## gas-phase ligand exchange Cu(acac)2 + Al(CH3)3 → Cu(acac)(CH3) + Al(acac)(CH3)2, acac: acetylacetonate
PW6B95-D3(BJ)//ωB97X-D3(BJ) results
remark: not checked against measurements
activation enthalpy at 298 K relative to the separated reactants on the doublet surface: -13.6 kJ/mol

## protolytic cleavage of a ligand from ZrCl4 by (CH3)2NNH2 yielding Zr(CH3N(CH3)NH)Cl3 and HCl in the gas phase
PBE0-D3(BJ)//ωB97X-D3(BJ) results
remark: the same calculation in ωB97M-V missed its lab check on activation energies; the saddle lies below the separated products
ΔH‡(298 K) relative to separated reactants on the singlet surface: 4.9 kJ/mol

## the gas-phase oxidative addition Ir(hfac)(CO) + CH3OH → IrH(CH3O)(hfac)(CO), hfac: hexafluoroacetylacetonate
PBE0-D3(BJ)//ωB97X-D3(BJ) results
remark: the same calculation in ωB97M-V missed its lab check on activation energies
ΔH‡(298 K) relative to separated reactants on the singlet surface: -58.4 kJ/mol

## gas-phase formation of Ta(CH3)3ClI and HCl from Ta(CH3)3Cl2 and HI by protonolysis
r2SCAN-D4//ωB97X-D3(BJ) results
remark: the same calculation in ωB97M-V missed its lab check on activation energies
ΔH‡(298 K) relative to separated reactants on the singlet surface: 51.4 kJ/mol